DFT results

compound & system & theory & remark & potential energy with respect to the substrate at rest and the projectile at infinite separation [eV] \\
\hline
clean (110)-oriented tungsten surface & one impact of a neutral 50 eV Ar atom, target at 0 K, bombarded at 55° to the normal, line of incidence 1.26 and 1.01 Å from two W atoms in the top surface plane, when the incident particle experiences the largest force & PBEsol on r2SCAN geometries & not checked against measurements; one trajectory, not a mean & 16.45 \\